When W2GeSi3 [C2/m, monoclinic] is calculated with SevenNet-0 (machine-learned potential), the min. optical phonon freq. at Γ (imag. as negative) is 66.04 cm^-1.
When ReMo2WS8 [P3m1, trigonal] (+2% equibiaxial strain in (0001)) is calculated with PBE+D3(BJ), the atomic volume is 18 Å³/atom.
We ran GGA-PBEsol on MoZrLi2O4 [P-6m2, hexagonal] (+3% equibiaxial strain in (0001)) (remark: doubtful) and found that its εzz (z normal to the (0001) plane) is -1.421 %.
When Al4ZnMgO8 [Cm, monoclinic] (-1.5% equibiaxial strain in (001)) is calculated with PBE+D3 (remark: doubtful), the hole effective mass mh* harmonically averaged over directions is 3.096 m_e.
When Ni3Ti3GeSi2 [P-62m, hexagonal] (12 GPa) is calculated with GGA-PBEsol, the atomic volume is 12 Å³/atom.
We ran SCAN on Ta3TiVC5 [I4mm] (+2.25% uniaxial strain along [001]) and found that its theoretical E_gap is 0.0 eV.
We ran GGA-PBEsol on Ca2Hg3Ge [R-3m] and found that its theoretical E_gap is 0.0 eV.
When Ruddlesden-Popper Sr2ZrO4 [I4/mmm] (at 8 GPa) is calculated with GGA-PBEsol, the lattice constant a is 4.030 Å, the unit cell dimension c is 12.42 Å, the mass per unit volume is 5.441 g/cc, the mean NN distance is 2.118 Å, the shortest O–X distance (X in the first shell) is 2.015 Å and the longest O–X distance (X = first-shell neighbor) is 2.313 Å.
When Si3C5 [P-43m, cubic] is calculated with GGA-PBE, the min. optical phonon freq. at Γ (imag. as negative) is 383.4 cm^-1.
We ran RPBE on Pt2FeMn [I-4m2, tetragonal] (under uniaxial strain of -1.5% in the [001] direction, other dimensions fixed) and found that its net magnetic moment μ is 0.1 μ_B/atom.
When Ga2InN3 [Imm2, orthorhombic] is calculated with GGA-PBE, the hole effective mass mh* harmonically averaged over directions is 0.199 m_e.
When Si2SnGeO8 [Cmm2, orthorhombic] is calculated with MACE-MPA-0 (machine-learned potential), the bulk modulus B is 229 GPa.